Simulation summary

A (100) slab of ordered Ga0.5Al0.5As (Imm2) (film 9.3 angstroms in thickness) was studied in DFT-LDA (remark: doubtful: it includes the strain energy of another functional's geometry), where its surface energy equals 0.68 J/m2.
Within GAM, a (101) slab of intermetallic Sc4Zn (I4/mmm) (film 6.4 angstroms in thickness) (remark: doubtful: it includes the strain energy of another functional's geometry) is found to have a surface energy of 1.71 J/m2.
Within optPBE-vdW, a (101) slab of HfZr4C4 (hafnium zirconium carbide) (I4/m) (film 11.8 angstroms in thickness) (remark: doubtful: it includes the strain energy of another functional's geometry) is found to have a surface energy of 2.43 J/m2.
Within MACE-MPA-0 (machine-learned potential), a (010) slab of Sc2NiAs (scandium nickel arsenide) (Amm2) (film 3.7 angstroms in thickness) is found to have a surface energy of 1.27 J/m2.
A (100) slab of CoCrAs2 (cobalt chromium arsenide) (Pmn21) (film 6.9 angstroms in thickness) was studied in r2SCAN+rVV10 (remark: doubtful: it includes the strain energy of another functional's geometry), where its surface energy equals 1.58 J/m2.
A (110) slab of CsCl-type YbIr (film 11.6 angstroms in thickness) was studied in HSE06 hybrid DFT (remark: doubtful: it includes the strain energy of another functional's geometry), where its surface energy equals 1.24 J/m2.
A (100) slab of ordered Hg0.8Zn0.2S (I-4m2) (film 6.1 angstroms in thickness) was studied in r2SCAN meta-GGA (remark: doubtful: it includes the strain energy of another functional's geometry), where its surface energy equals 0.32 J/m2.
A (001) slab of intermetallic PdAu2Al6 (Immm) (film 12.6 angstroms in thickness) was studied in r2SCAN+rVV10 (remark: doubtful: it includes the strain energy of another functional's geometry), where its surface energy equals 1.46 J/m2.
The (11-20) surface of CaZnPb (P63mc) (11.8 Å film) was studied in HSE06 hybrid DFT (remark: doubtful: it includes the strain energy of another functional's geometry), where its surface energy equals 0.76 J/m2.
A (100) slab of intermetallic LuAu4 (I4/m) (film 9.9 angstroms in thickness) was studied in PET-MAD-S 1.6 (machine-learned potential), where its surface energy equals 1.34 J/m2.
A (010) slab of Ba2IrO3 (barium iridium oxide) (Immm) (film 8.0 angstroms in thickness) was studied in DFT (PBEsol), where its surface energy equals 0.97 J/m2.
Within DFT (PBEsol), a (001) slab of intermetallic ScIrAl2 (Cmcm) (film 10.5 angstroms in thickness) is found to have a surface energy of 1.75 J/m2.
Within r2SCAN meta-GGA, a (010) slab of BeZnS2 (beryllium zinc sulfide) (Pmn21) (film 14.5 angstroms in thickness) is found to have a surface energy of 0.62 J/m2.
The (11-20) surface of Mg3N2 (R-3c) (5.4 Å film) was studied in HSE06 hybrid DFT, where its surface energy equals 1.60 J/m2.
A (100) slab of intermetallic Hf2Ni2Sn (P42/mnm) (film 14.0 angstroms in thickness) was studied in DFT (PBEsol), where its surface energy equals 2.11 J/m2.
The (110) surface of Sc2RuNi (Fm-3m) (4.4 Å film) was studied in DFT (PBEsol), where its surface energy equals 1.72 J/m2.
A (100) slab of Co3AlSi5 (cobalt aluminum silicide) (C2/c) (film 11.4 angstroms in thickness) was studied in DFT-LDA (remark: doubtful: it includes the strain energy of another functional's geometry), where its surface energy equals 2.03 J/m2.
Within HSE06 hybrid DFT, the (100) surface of Hf2Rh2Au (P4/mbm) (7.4 Å film) (remark: doubtful: it includes the strain energy of another functional's geometry) is found to have a surface energy of 1.89 J/m2.
A (100) slab of Ti3InN (titanium indium nitride) (C2/m) (film 13.3 angstroms in thickness) was studied in PET-OMAD-S (machine-learned potential), where its surface energy equals 1.59 J/m2.
Within r2SCAN meta-GGA, a (11-20) slab of NaScS2 (sodium scandium sulfide) (R-3m) (film 5.6 angstroms in thickness) is found to have a surface energy of 0.97 J/m2.
Within DFT (PBEsol), a (100) slab of intermetallic NiCu2Al (I-4m2) (film 9.1 angstroms in thickness) is found to have a surface energy of 1.99 J/m2.
Within DFT (PBEsol), a (100) slab of As1 Cu1 Se1 (Pnma) (film 17.4 angstroms in thickness) is found to have a surface energy of 0.41 J/m2.
Within r2SCAN+SOC, a (100) slab of intermetallic BaAg2GaSn (P4/nmm) (film 11.8 angstroms in thickness) is found to have a surface energy of 0.72 J/m2.
A (110) slab of CaScSe2 (calcium scandium selenide) (P4/mmm) (film 14.0 angstroms in thickness) was studied in MACE-MPA-0 (machine-learned potential), where its surface energy equals 0.34 J/m2.